compound & space group & case & theory & remark & result \\
\hline
Cd$_4$HgS$_3$Te$_2$ & Cm & neutral vacancy on the S sublattice (V$_\text{S}$) (site 1 of 3), calculated in a cell of 30 atoms & HSE & - & mean outward relaxation of the nearest neighbours around the defect -0.210 Å; maximum displacement of a host atom from its unrelaxed position 0.666 Å \\
AgCu7 & I4/mmm & (100) surface, 9.1 Å film & vdW-DF3-opt2 & - & calculated electronic band gap 0.0 eV \\
BaZn$_2$Al$_5$ (100) surface & Immm & d$_{slab}$ = 4.2 Å & GAM & doubtful & density of states within about 0.2 eV of the Fermi energy 0.586 states/eV per atom \\
Mg3InO & Pm-3m & - & r²SCAN+D3(BJ) & - & enthalpy of formation -1.1 eV/atom \\
L10 FeNi (110) surface & - & d$_{slab}$ = 7.0 Å & GGA-PBEsol & - & density of states within about 0.2 eV of the Fermi energy 1.076 states/eV per atom; degree of spin polarisation around E$_F$ -66.28 %; max. atomic spin moment m$_s$ 2.891 μB \\
Sn$_2$NiF$_6$ & P-3 & 2D sheet, 2 layers thick & rVV10 & - & max. atomic spin moment m$_s$ 1.674 μB \\
Pb$_2$O$_3$ (001) surface & Pnma & d$_{slab}$ = 5.9 Å & HISS & - & electron affinity χ 3.5 eV \\
IrCo & - & (010)-oriented film, ~8 Å slab cut parallel to {0001} of the hexagonal parent structure, with Pt occupying the outermost Co sites & HSE & - & density of states within about 0.2 eV of the Fermi energy 0.526 states/eV per atom; degree of spin polarisation around E$_F$ 12.57 %; max. atomic spin moment m$_s$ 2.300 μB \\
MoCo$_2$Pt & - & (100)-oriented film, ca. 7 Å thick & DFT-LDA & - & electron work function 4.9 eV \\
BeAg2SnS4 & #82 & - & HSE & - & calculated largest gap near E$_F$ 2.113 eV; calculated HOMO-LUMO gap 2.113 eV \\
Sc$_2$CuGa$_2$ & P4/mbm & neutral antisite Ga on the Sc sublattice (Ga$_\text{Sc}$), relative to the pure elements, supercell of 30 atoms & HSE & doubtful: it includes the strain energy of another functional's geometry & ΔE$_f$ 1.5 eV \\
HfZrNi$_4$ & F-43m & neutral antisite Ni on the Zr sublattice (Ni$_\text{Zr}$), calculated in a cell of 24 atoms & GGA-PBEsol & - & density of states within about 0.4 eV of the Fermi energy 0.835 states/eV per atom \\
AcTlSe$_2$ (11-20) surface & R-3m & d$_{slab}$ = 13.5 Å & HSE & - & average distance from each atom to its closest neighbor 3.064 Å; slab thickness between the outermost nuclei 11.21 Å; shortest nearest-neighbor distance 2.970 Å \\
RuCs$_2$Cl$_2$Br$_4$ & I4/mmm, tetragonal & neutral chlorine on the bromine site, 36-atom host supercell & HSE & - & total spin moment per cell 8 μB; max. atomic spin moment m$_s$ 1.456 μB \\
TiAu9 & C2/m & - & GGA-PBEsol & - & lowest ω$_{opt}$(Γ) (< 0 if imaginary) 44.12 cm-1 \\
Mg2Cd2Zn4AsTe7 & P1 & close pair & GAM & doubtful: it includes the strain energy of another functional's geometry & pair interaction energy E$_{int}$ (negative values indicate attraction) -0.016 eV \\
NaLi$_3$H$_4$Se$_4$ & P2 & - & DFT-LDA & doubtful: it includes the strain energy of another functional's geometry & enthalpy of formation -0.7 eV/atom \\
Sc$_2$RuZn$_2$ & I4/mmm & In substituting for Zn (In$_\text{Zn}$), substitution level 1/10 & MACE-MPA-0 (machine-learned potential) & - & substitutional energy 0.2 eV \\
SnSi$_7$C$_2$ & Cm & - & PET-OMat-S (machine-learned potential) & - & average volume per atom 18 Å3/atom \\
KInSbH (11-20) surface & R3m & d$_{slab}$ = 6.8 Å & HSE & - & electron affinity χ 3.1 eV \\
CuSO4 & - & neutral Cu vacancy in a sheet, 24-atom cell & GGA-PBEsol & - & vertical distance between the top and bottom atoms 3.147 Å; mean outward relaxation of the nearest neighbours around the defect 0.025 Å; maximum displacement of a host atom from its unrelaxed position 0.384 Å \\
Cs$_3$RbCd$_2$Pb$_2$ & Pm & In substituting for Pb (In$_\text{Pb}$) (site 2 of 2), substitution level 1/8 & r²SCAN & - & total spin moment per cell 1 μB; max. atomic spin moment m$_s$ 0.131 μB \\
Nb6SeS3 & Amm2 & - & MS-B86bl & - & density of states within about 0.4 eV of the Fermi energy 0.524 states/eV per atom \\
Y2ScAg & P4/mmm & (110) surface, 9.9 Å film & r²SCAN & - & density of states within about 0.2 eV of the Fermi energy 1.330 states/eV per atom \\